We ran DFT (r2SCAN) on Ga$_3$MgPt$_4$Y$_2$ (P$\bar{4}$m2) and found that its bulk elastic modulus is 132 GPa.